First-principles data

the gas-phase protolysis Ti(N(CH3)2)2Cl2 + HCl → Ti(N(CH3)2)Cl3 + HN(CH3)2 by transition-state theory with Eckart tunneling on ωB97M-V//ωB97X-D3(BJ) (remark: this method missed its lab check on rates; overstated, as the saddle lies below the reactants) => log10 of the reaction probability per collision (100 °C, high-pressure limit) -3.2, log10 of the reaction probability per collision (200 °C, high-pressure limit) -3.4, log10 of the reaction probability per collision (300 °C, high-pressure limit) -3.5, log10 of the reaction probability per collision (400 °C, high-pressure limit) -3.6
vapor-phase conversion of IrCl(CO)2 into IrH(CH3)Cl(CO)2 via CH4 oxidative addition by transition-state theory with Eckart tunneling on ωB97M-V//ωB97X-D3(BJ) (remark: this method missed its lab check on rates; may be far slower at low pressure) => log10 of the reaction probability per collision (100 °C, high-pressure limit) -8.3, log10 of the reaction probability per collision (200 °C, high-pressure limit) -7.4, log10 of the reaction probability per collision (300 °C, high-pressure limit) -6.7, log10 of the reaction probability per collision (400 °C, high-pressure limit) -6.2
homogeneous gas reaction in which Mo(CH2CHCH2)4 and BH3 swap ligands to yield MoH(CH2CHCH2)3 and BH2CH2CHCH2 by transition-state theory with Eckart tunneling on ωB97M-V//ωB97X-D3(BJ) (remark: not checked against measurements; the pair may be trapped as a complex) => log10 of the reaction probability per collision (100 °C, high-pressure limit) -10.9, log10 of the reaction probability per collision (200 °C, high-pressure limit) -9.5, log10 of the reaction probability per collision (300 °C, high-pressure limit) -8.5, log10 of the reaction probability per collision (400 °C, high-pressure limit) -7.8
gas-phase abstraction Ru(CH2CHCH2)2(cod) + H → Ru(cyclo[CH2CH2CHCHCH2CHCHCH])(CH2CHCH2)2 + H2, cod: 1,5-cyclooctadiene by transition-state theory with Eckart tunneling on ωB97M-V//ωB97X-D3(BJ) (remark: not checked against measurements) => log10 of the reaction probability per collision (100 °C, high-pressure limit) -4.1, log10 of the reaction probability per collision (200 °C, high-pressure limit) -3.7, log10 of the reaction probability per collision (300 °C, high-pressure limit) -3.4, log10 of the reaction probability per collision (400 °C, high-pressure limit) -3.2
homogeneous gas reaction in which WO(CH3)F3 and Al(CH3)3 swap ligands to yield WO(CH3)2F2 and Al(CH3)2F by transition-state theory with Eckart tunneling on ωB97M-V//ωB97X-D3(BJ) (ωB97X-V for some structures) (remark: not checked against measurements; overstated, as the saddle lies below the reactants) => log10 of the reaction probability per collision (100 °C, high-pressure limit) -0.1, log10 of the reaction probability per collision (200 °C, high-pressure limit) -1.0, log10 of the reaction probability per collision (300 °C, high-pressure limit) -1.8, log10 of the reaction probability per collision (400 °C, high-pressure limit) -2.4
gas-phase insertion pathway from SiH2I2 + SiHCl to SiH2ClSiHI2 by transition-state theory with Eckart tunneling on ωB97M-V//ωB97X-D3(BJ) (remark: this method missed its lab check on rates; may be far slower at low pressure) => log10 of the reaction probability per collision (100 °C, high-pressure limit) -5.7, log10 of the reaction probability per collision (200 °C, high-pressure limit) -5.6, log10 of the reaction probability per collision (300 °C, high-pressure limit) -5.5, log10 of the reaction probability per collision (400 °C, high-pressure limit) -5.4
reaction of Ga(C2H5)(OH)2 with H2O to form Ga(OH)3 and C2H6 in the gas phase by transition-state theory with Eckart tunneling on ωB97M-V//ωB97X-D3(BJ) (remark: this method missed its lab check on rates) => log10 of the reaction probability per collision (100 °C, high-pressure limit) -13.8, log10 of the reaction probability per collision (200 °C, high-pressure limit) -11.9, log10 of the reaction probability per collision (300 °C, high-pressure limit) -10.6, log10 of the reaction probability per collision (400 °C, high-pressure limit) -9.6
gas-phase protolysis Ru(CH2CHCH2)2(cod) + N2H4 → Ru(CH2CHCH2)(NH2NH)(cod) + CH3CHCH2, cod: 1,5-cyclooctadiene by transition-state theory with Eckart tunneling on ωB97M-V//ωB97X-D3(BJ) (remark: this method missed its lab check on rates; a far lower saddle may exist) => log10 of the reaction probability per collision (100 °C, high-pressure limit) -19.4, log10 of the reaction probability per collision (200 °C, high-pressure limit) -16.5, log10 of the reaction probability per collision (300 °C, high-pressure limit) -14.6, log10 of the reaction probability per collision (400 °C, high-pressure limit) -13.2